r2SCAN+rVV10 gives an unsupported 5-cation-layer (111) slab cleaved from ferroelectric o-HfO<sub>2</sub> (Pca21) (P ∥ c, 4 × (O → NH) per face, 45 Å² cell) (remark: not checked against measurements; sensitive to the arrangement of H) a difference in vacuum energy level, positively poled face minus negatively poled face of -1.42 eV. r2SCAN+rVV10 gives a free-standing (101) film of 16 cation layers cut from polar orthorhombic (Pca21) Hf0.5Zr0.5O2 (polar axis c, Hf and Zr in alternate planes, bare) (remark: not checked against measurements; it may have no barrier to the lower form; only metastable) a difference in vacuum energy level, positively poled face minus negatively poled face of -4.01 eV.